[r2SCAN+rVV10] SnGe6Si [R3m]: net magnetic moment μ = 0.0 Bohr magnetons per atom
[HSE06] ordered ZnGa0.75Al1.25O4 [P2, #3]: theoretical bandgap = 5.3 eV